Simulation summary

With r2SCAN+rVV10, we obtain for polar o-HfO2 with 6.25% of the cations replaced by Y and 1.56% of the O sites left vacant as compensation ((111) film at +2% biaxial strain, one quasi-random Hf30Y2O63 cell) an average QTAIM atomic charge of Y of 2.24 e, an average QTAIM atomic charge of Hf of 2.73 e and an average QTAIM atomic charge of O of -1.37 e.